Computed values

compound, symmetry, system, method, remark, result, observed
K3Cd2Cl7, "I4/mmm, tetragonal", -, r²SCAN+D3(BJ), -, volume 28.4 Å³ per atom, -
YPt2Al3, "P6/mmm, hexagonal", -, PBEsol, -, formation energy -1.01 eV per atom, -
VZr2, "P6/mmm, hexagonal", -, PBEsol, -, net magnetic moment 0.40 μB per atom, -
BaSrAg2P2, "P-3m1, trigonal", -, r2SCAN, -, hole mass (harmonic mean over directions) 0.121 m_e; shear modulus (Hill average) 37.98 GPa; Young's modulus (Hill average) 93.78 GPa; elastic constant C11 131.5 GPa; elastic constant C12 40.72 GPa, -
boron monoselenide, "R-3m, rhombohedral", -, LDA, without LO-TO splitting, highest zone-center phonon frequency 1051 cm⁻¹, -
In4AuSb5, "Imm2, orthorhombic", -, PET-OMAD-S (machine-learned potential), -, formation energy 0.02 eV per atom, -
Zn4OS3, "P-43m, cubic", -, r2SCAN, -, volume 17.4 Å³ per atom, -
TiCr3, "Immm, orthorhombic", -, LDA, -, formation energy 0.00 eV per atom, -
Bi4As2S3, "P-3m1, trigonal", -, HSE06+D3, -, volume 26.4 Å³ per atom, -
ZrInSe, "P4/nmm, tetragonal", -, SCAN, -, volume 21.5 Å³ per atom, -
W2RuNi, "P4/mmm, tetragonal", -, HSE06, -, bulk modulus 315 GPa, -
Ba2SiGeO6, "P2_1, monoclinic", -, r2SCAN, -, hole mass (harmonic mean over directions) 4.790 m_e; highest zone-centre vibration of the computed cell 1004 cm⁻¹; energy of mixing from BaSiO3 and BaGeO3 in the P212121 structure 3.534 meV/atom, -
w-boron nitride, "P6_3mc, hexagonal", [1-100] axis strained uniaxially by +1.2%, LDA, -, computed band gap 5.03 eV, "unstrained BN (hexagonal, P63/mmc): band gap = 6.4 eV (approximate)"
NaKSeS, "P3m1, trigonal", -, PBEsol, -, hole mass (harmonic mean over directions) 1.153 m_e, -
Al3As2Sb, "I-4m2, tetragonal", +1.5% (110) biaxial strain, HSE06, -, computed smallest direct gap 1.754 eV, -
Be2Au, "Fd-3m, cubic", at the lattice parameters of Be2Cu, SCAN, -, density of states within about 0.2 eV of the Fermi level 0.102 states/eV per atom, -
TiAl3, P63/mmc, -, PBEsol, -, volume 15.5 Å³ per atom, -
cubic nitrogen(IV) oxide, "Im-3, cubic", -, LDA, -, lowest optical phonon at the zone centre (negative if imaginary) 68.89 cm⁻¹, -
ordered InAs0.8Sb0.2, "R3m, rhombohedral", at p = 1.5 GPa, r²SCAN0, -, volume 28.4 Å³ per atom, -
ZnAl2Se4, I-4, -, LDA, -, energy relative to the P-42m structure -7.06 meV/atom, -
Nb2V3Al, R-3m, -, PBEsol, -, volume 14.9 Å³ per atom, -
Ta2CoAl3, "R-3m, rhombohedral", [11-20] axis strained uniaxially by +0.5%, r2SCAN, -, mean transverse strain -0.112 %, -
NaCuHgSnS4, "I-4, tetragonal", -, MACE-MPA-0 (machine-learned potential), -, elastic constant C44 20.69 GPa; Poisson's ratio (Hill average) 0.354; longitudinal speed of sound in a polycrystal 3.758 km/s; transverse speed of sound in a polycrystal 1.788 km/s; elastic Debye temperature 205.6 K, -
Ag2ZnCl4, "I-4, tetragonal", -, HISS+SOC, -, computed band gap 4.51 eV, -